First-principles data

harmonic transition-state theory on optB88-vdW//rev-vdW-DF2 gives the reaction Rh(acac)(cod)* → Rh(cyclo[CH2CH2CHCHCH2CHCHCH])(acac)* + H* on Rh(211) precovered with 7.3 CO per nm² (1.78 nm² cell, acac: acetylacetonate, cod: 1,5-cyclooctadiene) (remark: the same calculation in rev-vdW-DF2 missed its lab check on clean surfaces' barriers; any barrier to entering the layer is left out; may be too fast, as any rise to the separated fragments isn't counted) a log10 of the reactive sticking coefficient at 300 °C, neglecting site blocking by the layer of -1.6.
harmonic transition-state theory on optB88-vdW//rev-vdW-DF2 predicts that the reaction Ru(CH3)Cp(CO)2* → Ru(CH2)Cp(CO)2* + H* on Ru(0001) precovered with 6.3 CH3 per nm² (1.59 nm² cell) (remark: the same calculation in rev-vdW-DF2 missed its lab check on clean surfaces' barriers; the barrier may be too high, as the path starts above the reactants' lowest state; the layer rearranges into a higher form than its reference, and a lower one may exist; the search may have missed a lower arrangement of the layer; any barrier to entering the layer is left out; may be too fast, as any rise to the separated fragments isn't counted) has a log10 of the reactive sticking coefficient at 300 °C, neglecting site blocking by the layer of -0.4.
harmonic transition-state theory on optB88-vdW//rev-vdW-DF2 predicts that the (CH$_3$)$_3$CN dissociation step Mo((CH$_3$)$_3$CN)2(N(CH$_3$)$_2$)2* → Mo((CH$_3$)$_3$CN)(N(CH$_3$)$_2$)2* + (CH$_3$)$_3$CN* on Mo(110), CO precoverage 4.6 nm⁻² (1.75 nm² cell) (remark: the same calculation in rev-vdW-DF2 missed its lab check on clean surfaces' barriers; any barrier to entering the layer is left out; may be too fast, as any rise to the separated fragments isn't counted) has a log10 of the reactive sticking coefficient at 300 °C, neglecting site blocking by the layer of 0.0.
harmonic transition-state theory on optB88-vdW//rev-vdW-DF2 predicts that the reaction Ir(EtCp)(cod)* → Ir(cyclo[C(CHCH3)CHCHCHCH])(cod)* + H* on Ir(111) precovered with 3.7 CO per nm² (1.61 nm² cell, cod: 1,5-cyclooctadiene) (remark: the same calculation in rev-vdW-DF2 missed its lab check on clean surfaces' barriers; any barrier to entering the layer is left out; may be too fast, as any rise to the separated fragments isn't counted) has a log10 of the reactive sticking coefficient at 300 °C, neglecting site blocking by the layer of 0.0.